Simulation summary

Compound & System & Theory & Remark & Result \\
\hline
an O vacancy near the interface of amorphous HfO2 on amorphous InGaZnO4 & 0.0 Å into the amorphous HfO2 from interface 1, total charge +1, reaction: H in the O vacancy → the vacancy + H on a nearby anion & r2SCAN + harmonic transition-state theory & one path at one site in one model; an end point may not be fully relaxed; may include a change elsewhere in the stack; more than one step, with one saddle converged; only H's modes are counted; no tunnelling; not checked against measurements & hydrogen/deuterium rate ratio of the back reaction at 125 °C 5.3; hydrogen/deuterium rate ratio of the back reaction at 400 °C 2.8 \\
adsorbate-free Ru(0001) & Mo atom (bonded to 4 N, and to 3 Ru of the surface) of intact adsorbed Mo(NMe2)4, coverage 0.99 per nm² & PBEsol ΔSCF on r2SCAN+rVV10 geometries & its lab check passed, but had no case like this; its calibration, in a metal, may not carry over; less sure for a transition metal in a compound & Mo 3d5/2 BE (vs. E_F, one-point calibration to experiment) 228.70 eV \\
interstitial F at the metastable form of the coincidence interface of C54 TiSi2(001) with N-terminated wurtzite AlN(000-1) & most stable interstitial site, one solute atom per 0.79 nm², matched at 4:9 surface cells, rotated by 0.1°, AlN strained by 2.5% and 1.9%, with a the shortest axis and c the longest & r²SCAN & not checked against measurements; an idealized interface, with no sites tried inside the AlN; the clean interface may be only metastable & E_seg relative to a bulk TiSi2 interstitial site (negative = bound) -3.79 eV \\
C3H4N2 dissolved in water & singlet, protonated at ring N; ligand, in any protonation state: imidazole & B3LYP-D4/C-PCM with no outer waters & - & harmonic wavenumber of the highest-frequency mode 3603 cm-1 \\